First-principles data

HSE06 predicts that the (111) surface of cubic Ru₆Nb₂B (space group Fm3̄m, #225) (9.1-Å-thick slab) has a computed band gap of 0.00 eV.
PET-OMAD-S+D3(BJ) (machine-learned potential) predicts that substitutional Pt on the Ag site in rhombohedral SnAg₃Y₃Se₈ (space group R3̄m, #166) (substituted fraction x = 1/6) has a ΔE_sub of 0.93 eV.
r2SCAN predicts that a neutral Mo vacancy in Nb3W3Mo2 (space group R-3m) (32-atom cell) has a mean outward NN displacement Δr around the defect of -0.028 Å and a max. displacement of host atoms of 0.077 Å.
LDA predicts that a neutral Ga vacancy defect (site 1 of 3) in rhombohedral Ga₃InP₃As (space group R3m, #160) (32-atom simulation cell, with respect to the elemental phases) (remark: doubtful: it includes the strain energy of another functional's geometry) has a formation energy of 2.37 eV.